Computed values

In4CdSb4Se (R3m) / PET-MAD-S 1.6 (machine-learned potential) / GH: 19.36 GPa / E_Hill: 50.55 GPa / elastic stiffness coefficient c11: 74.38 GPa / elastic stiffness coefficient c12: 29.62 GPa / elastic stiffness coefficient c13: 25.84 GPa / elastic stiffness coefficient c33: 77.73 GPa
SnGeS2Se2 (Cm) / PET-MAD-S 1.6+D3(BJ) (machine-learned potential) / GH: 19.11 GPa / E_Hill: 49.29 GPa / polycrystalline Poisson's ratio ν (Hill average): 0.289
SnSrS2 (Pmc21) / PET-OMAD-S (machine-learned potential) / GH: 20.92 GPa / E_Hill: 54.11 GPa / relative total energy (Amm2 phase taken as zero): -11.73 meV/atom / polycrystalline Poisson's ratio ν (Hill average): 0.293 / aggregate compressional wave velocity VP: 4.038 km s⁻¹ / S-wave velocity of the polycrystalline material: 2.183 km s⁻¹
BaSr3O3 (Ima2) / SevenNet-l3i5 (machine-learned potential) / GH: 11.54 GPa / E_Hill: 31.77 GPa / frequency of the highest optical mode at Γ in the computed cell: 323.8 cm-1 / energy difference ΔE with respect to the R3m ordered configuration: 3.391 meV/atom / polycrystalline Poisson's ratio ν (Hill average): 0.376 / aggregate compressional wave velocity VP: 3.929 km s⁻¹
FePtPdNi (P2/m) / EAM (force field) / GH: 53.90 GPa / E_Hill: 147.9 GPa / polycrystalline Poisson's ratio ν (Hill average): 0.372 / aggregate compressional wave velocity VP: 4.433 km s⁻¹ / S-wave velocity of the polycrystalline material: 2.000 km s⁻¹ / ΘD (elastic): 286.9 K
AlS2 (P-1) / r2SCAN+D3(BJ) / GH: 14.77 GPa / E_Hill: 36.68 GPa / polycrystalline Poisson's ratio ν (Hill average): 0.242
Ag2MgSiTe3S (P1) / PET-OMat-S (machine-learned potential) / GH: 13.23 GPa / E_Hill: 35.59 GPa / polycrystalline Poisson's ratio ν (Hill average): 0.345 / aggregate compressional wave velocity VP: 3.391 km s⁻¹ / S-wave velocity of the polycrystalline material: 1.650 km s⁻¹ / ΘD (elastic): 179.3 K
InPdPt2Mg4 (R-3m) / PET-OMat-S (machine-learned potential) / GH: 26.41 GPa / E_Hill: 72.12 GPa / elastic stiffness coefficient c11: 148.2 GPa / elastic stiffness coefficient c12: 73.08 GPa / elastic stiffness coefficient c13: 50.57 GPa / elastic stiffness coefficient c33: 160.0 GPa